First-principles data

Crystal; Symmetry; Case; Theory; Result
IrPtSi₂; P2₁/c; superlattice with a 2 + 2 repeat; DFT (PBEsol); density of states within about 0.4 eV of the Fermi level 0.178 states/eV per atom
YbNi2As2; I4/mmm; -; PET-OMat-S (machine-learned potential); volume 15.8 Å³/atom